| Crystal | System | Method | Shortest bond from adsorbate N to surface Si [Å] | Largest change in N-H bond length on adsorption [Å] | Largest change in N-N bond length on adsorption [Å] |
|---|---|---|---|---|---|
| N2H4/α-cristobalite SiO2(101) with 4.9 F nm⁻² | coverage 0.61 × 10¹⁴ cm⁻², molecular state | r²SCAN+rVV10 | 2.12 | 0.006 | 0.002 |